With DFT-PBEsol, we obtain for the (001) surface of Ca8Mg2Rh (C2/m) (20.1 Å film) an average DOS within approximately ±0.2 eV of the Fermi level of 0.965 states/eV per atom.

With DFT-HSE06, we obtain for an IrIn₃(001) slab (Cmcm, orthorhombic) (8.7 Å thick) an average DOS within approximately ±0.2 eV of the Fermi level of 0.394 states/eV per atom.

Calculations on FeSn₄ (P4/mcc, tetragonal) with DFT-r2SCAN (remark: doubtful) yield an average DOS within approximately ±0.2 eV of the Fermi level of 0.334 states/eV per atom.

Calculations on the (100) surface of Th2Pd2In (P4/mbm) (7.8 Å film) with BEEF-vdW yield an average DOS within approximately ±0.2 eV of the Fermi level of 0.857 states/eV per atom.

With rMS-RPBEl, we obtain for the (11-20) surface of MoAs (P-6m2) (8.3 Å film) an average DOS within approximately ±0.2 eV of the Fermi level of 0.812 states/eV per atom.

With SG4, we obtain for a Zr₅Zn₄Ga(110) slab (P4/mmm, tetragonal) (8.7 Å thick) an average DOS within approximately ±0.2 eV of the Fermi level of 0.915 states/eV per atom.

With DFT-PBEsol, we obtain for an YCoAl₂(001) slab (Cmcm, orthorhombic) (7.0 Å thick) an average DOS within approximately ±0.2 eV of the Fermi level of 0.546 states/eV per atom.

With SG4, we obtain for Ti₂In₂N (R3̄m, rhombohedral) an average DOS within approximately ±0.2 eV of the Fermi level of 0.570 states/eV per atom.

With r2SCAN+D3(BJ), we obtain for InAlBSb₃ (Imm2, orthorhombic) an average DOS within approximately ±0.2 eV of the Fermi level of 0.029 states/eV per atom.

With HSEsol, we obtain for SrMgAl₄ (P6/mmm, hexagonal) an average DOS within approximately ±0.2 eV of the Fermi level of 0.435 states/eV per atom.

With DFT (LDA), we obtain for a Hf₄RhPd(100) slab (Cmmm, orthorhombic) (9.2 Å thick) an average DOS within approximately ±0.2 eV of the Fermi level of 0.804 states/eV per atom.

Calculations on a PdFeOTe(100) slab (P4/nmm, tetragonal) (5.8 Å thick) with DFT-PBEsol yield an average DOS within approximately ±0.2 eV of the Fermi level of 0.645 states/eV per atom, a degree of spin polarisation around EF of -41.69 % and a largest atomic spin magnetic moment of 3.075 μ_B.

Calculations on the (001) surface of Ir6CoGa5 (Immm) (12.7 Å film) with DFT-HSE06 yield an average DOS within approximately ±0.2 eV of the Fermi level of 0.253 states/eV per atom, a degree of spin polarisation around EF of 2.96 % and a largest atomic spin magnetic moment of 2.255 μ_B.

With r2SCAN+SOC, we obtain for the (100) surface of YPt2Cu (I4/mmm) (8.2 Å film) an average DOS within approximately ±0.2 eV of the Fermi level of 0.421 states/eV per atom.

Calculations on a BaZn₃Ga(100) slab (I4mm, tetragonal) (4.5 Å thick) with HSE12s yield an average DOS within approximately ±0.2 eV of the Fermi level of 0.565 states/eV per atom.

Calculations on a Mg₃RhAg₂(101̄0) slab (P3̄m1, trigonal) (3.9 Å thick) with DFT-HSE06 yield an average DOS within approximately ±0.2 eV of the Fermi level of 0.273 states/eV per atom.

With DFT-PBEsol, we obtain for the (001) surface of Ca2W2N5 (C2/m) (5.7 Å film) an average DOS within approximately ±0.2 eV of the Fermi level of 0.255 states/eV per atom.

Calculations on an In₅Al(100) slab (Cmmm, orthorhombic) (10.1 Å thick) with HSEsol (remark: doubtful) yield an average DOS within approximately ±0.2 eV of the Fermi level of 0.329 states/eV per atom.

With DFT-PBEsol, we obtain for a PdNiCu₂(112̄0) slab (R3̄m, rhombohedral) (5.2 Å thick) an average DOS within approximately ±0.2 eV of the Fermi level of 1.022 states/eV per atom, a degree of spin polarisation around EF of -59.69 % and a largest atomic spin magnetic moment of 0.577 μ_B.

With r2SCAN+rVV10, we obtain for a Rh₃NiGa₂(110) slab (P4/mmm, tetragonal) (8.4 Å thick) an average DOS within approximately ±0.2 eV of the Fermi level of 0.543 states/eV per atom and a largest atomic spin magnetic moment of 1.116 μ_B.

Calculations on LaAgCuGe₂ (I4̄m2, tetragonal) with DFT-PBEsol yield an average DOS within approximately ±0.2 eV of the Fermi level of 0.271 states/eV per atom, a modulus of rigidity (Hill average) of 52.55 GPa, a VRH Young's modulus of 134.0 GPa, an elastic stiffness constant C11 of 164.5 GPa, an elastic stiffness constant C12 of 54.79 GPa and an elastic stiffness constant C13 of 74.65 GPa.

As measured, Fe3Al (D03, Fm-3m) has an ordered moment of 2.14 μB (for Fe, the other Fe site, not Fe1). Calculations on triiron aluminide (Fe₃Al) (P6₃/mmc, hexagonal) with DFT-r2SCAN yield an average DOS within approximately ±0.2 eV of the Fermi level of 0.535 states/eV per atom, a degree of spin polarisation around EF of -30.96 % and a largest atomic spin magnetic moment of 2.615 μ_B.

Calculations on a Ge₃Se₄(110) slab (C2/m, monoclinic) (14.3 Å thick) with OFR2 yield an average DOS within approximately ±0.2 eV of the Fermi level of 0.249 states/eV per atom.

Calculations on a Zr₂TaC₂N(112̄0) slab (P3m1, trigonal) (9.7 Å thick) with DFT-r2SCAN yield an average DOS within approximately ±0.2 eV of the Fermi level of 0.340 states/eV per atom.